Calculated properties

[rev-vdW-DF2] BH3 on the 0.25 ML fcc-O (2×2) precovered Ir(111) surface, coverage 0.98 per nm², reacted: split into B (on Ir and O), 2 × H (on Ir) and OH (with O from the surface, unbound), 3 B-H bonds opened (remark: not checked against measurements; counts from the monomer, though the vapour can be largely dimers; other products may be lower): adsorption energy of the reacted state relative to the gas-phase molecule (negative if exothermic) = -4.44 eV
[PBEsol on rescaled r2SCAN geometries (VASP)] GaP (F-43m), substitutional Ge on the Ga site at the (111) intrinsic stacking fault, net charge +1 e (remark: not checked against measurements; uncertain by about 0.005 eV from the potential step across the fault): dopant segregation energy at the site closest to the fault plane, taken from the side of the polar fault with the lower dopant energy, negative values meaning segregation is favored = 0.000 eV, dopant segregation energy at the most favorable site near the fault, taken from the side of the polar fault with the lower dopant energy, negative values meaning segregation is favored = -0.003 eV